Calculated properties

Calculations on N substituting for O (site 1 of 2) in BaZrO3 [I4/mcm] (1 in 18) with GGA-PBEsol yield an a-axis length of 5.917 Å, a lattice parameter c of 8.454 Å, a ⟨dNN⟩ (dopant site, 2-fold coordination) of 2.158 Å and a relative variation of the volume per atom of 0.619 %. Calculations on a neutral Al vacancy (V(Al)) in KAlF4 [P4/mbm] (supercell size: 24 atoms, reference: pure elements) with SevenNet-l3i5 (machine-learned potential) yield a formation energy of 16.0 eV. With GGA-PBEsol, we obtain for a (11-20)-oriented surface of SrAlSnH [P3m1] (4.5 Å thick film) an ionization potential of 3.8 eV. Calculations on a (11-20)-oriented surface of ordered In0.4Ga0.4Al0.2As [R3m] (8.4 Å thick film) with GGA-PBE yield a surface energy per unit area of 0.5 J/m2. Calculations on a (110)-oriented surface of TeSe [P4/mmm] (11.5 Å thick film) with GGA-PBEsol (remark: doubtful) yield an average DOS within approximately ±0.2 eV of the Fermi level of 0.592 states/eV per atom. Calculations on a (11-20)-oriented surface of ordered Sc0.75Al0.25N [R-3m] (6.2 Å thick film) with HSE06 yield an ionization potential of 4.3 eV. Calculations on neutral interstitial Li (Li(i)) in 3C-SiC [F-43m] (32-atom simulation cell, Si-rich chemical potentials) with SevenNet-0 (machine-learned potential) yield a formation energy of 1.3 eV. With PBE+D3(BJ), we obtain for a two-dimensional (2D) nanosheet of 4H-SnSe2 [P63mc] (2 ML) a conduction band minimum below the vacuum level of 5.3 eV. Experimentally, SnSe2 (P-3m1) has an electron affinity of 5.18 eV (n-type). With GGA-PBEsol, we obtain for a (0001) slab of Cu3Sn (thickness t ≈ 8 Å) a calculated bandgap energy of 0.0 eV. Calculations on a two-dimensional (2D) nanosheet of ordered In0.5Ga0.5Se0.5Te0.5 [Cm] (layer number N = 1) with r²SCAN (remark: doubtful) yield an ionization potential of 5.6 eV. With PBE+D3(BJ), we obtain for HfZr2S6 [C2/m] an a-axis length of 13.05 Å, a length of lattice vector b of 3.623 Å, a lattice parameter c of 8.487 Å and a β angle of the conventional unit cell of 103.6 degrees. Calculations on a (100)-oriented surface of BAl2P2As [Imm2] (5.5 Å thick film) with r²SCAN yield an average nearest-neighbor distance of 2.112 Å, a vertical distance between the film's topmost and bottommost nuclei of 4.056 Å and a minimum interatomic distance of 1.914 Å. With r²SCAN, we obtain for EuS [Fm-3m] (remark: doubtful: it includes the strain energy of another functional's geometry) a formation enthalpy of -2.5 eV/atom. In the lab, EuS (Fm-3m) shows a formation enthalpy of -106.7 kcal/mol (298 K). Calculations on a neutral Cd vacancy (V(Cd)) in CdH2O2 [P-3m1] (supercell size: 30 atoms, reference: pure elements) with rev-vdW-DF2 yield a formation energy of 5.5 eV. With HSE06@PBE, we obtain for a (010)-oriented surface of Ge3SSeTe [Cm] (8.0 Å thick film) an ionization potential of 5.2 eV. Calculations on a (110)-oriented surface of monoclinic In2Ge2O7 (10.5 Å thick film) with LDA yield a conduction band minimum below the vacuum level of 6.2 eV. Calculations on a (11-20)-oriented surface of ordered Sc0.5Al0.5N [R3m] (9.7 Å thick film) with HSEsol yield a calculated smallest direct gap of 3.155 eV. With GGA-PBE, we obtain for the (100) surface of HfZr2N3 [C2/m] (13.7 Å film) a workfunction of 2.3 eV. Calculations on a neutral S vacancy (V(S)) in ordered In0.25Ga0.75Se0.75S0.25 [P3m1] (biaxial ε∥ = +2%, (0001) plane in the ordered lattice's basis, cell size 32 atoms) with PBE+D3(BJ) yield a mean outward relaxation of the nearest neighbours around the defect of -0.073 Å and a largest host-atom relaxation distance of 0.080 Å. With EAM (force field), we obtain for FePd [R-3m] a Voigt–Reuss–Hill shear modulus of 52.84 GPa, a Young's modulus (Voigt–Reuss–Hill average) of 143.8 GPa, a second-order elastic constant C11 of 269.6 GPa, a second-order elastic constant C12 of 135.7 GPa, a second-order elastic constant C13 of 113.7 GPa and a second-order elastic constant C33 of 282.3 GPa. With r²SCAN+rVV10, we obtain for a (001) slab of Fe3Ni2 (film thickness ca. 13 Å, Miller indices {100} in the underlying tetragonal lattice, Pd substitution at the outermost Ni positions) a workfunction of 4.5 eV. With HSE06@PBE, we obtain for a two-dimensional (2D) nanosheet of W2MoTe3SSe2 a calculated bandgap energy of 1.7 eV. Calculations on a (110)-oriented surface of zincblende Si0.5Ge0.5 (H-passivated thin film, t = 9.9 Å) with GGA-PBE yield an ionization potential of 4.5 eV. Calculations on CoAg2Cu [Ama2] with GGA-PBEsol yield a total magnetic moment per atom of 0.4 μB per atom.